Computed values

At the r2SCAN0 level, Mg2BeF6 (P-31m, No. 162) shows a calculated band gap of 11.30 eV.

At the r2SCANh level, Ra2AcBiO6 (Fm-3m, No. 225) shows a calculated band gap of 3.49 eV.

At the PBE level, Na3U2Sb4 (P63/mcm) shows a calculated band gap of 0.00 eV.

At the r2SCAN level, NaBaSb (Pnma, No. 62) shows a heat of formation of -1.07 eV atom⁻¹.